- orthorhombic Hf2Sb2S7 [Imm2]: r²SCAN+rVV10 electron effective mass 0.95 m0
- monoclinic RbCoNbSe3 [P21/m]: r2SCAN meta-GGA electron effective mass 0.73 m0
- monoclinic K2Mn(SO4)F3 [P21/c]: r²SCAN+U electron effective mass 28.00 m0
- rhombohedral Tb5Dy3N8 [R-3m]: r2SCAN meta-GGA electron effective mass 0.17 m0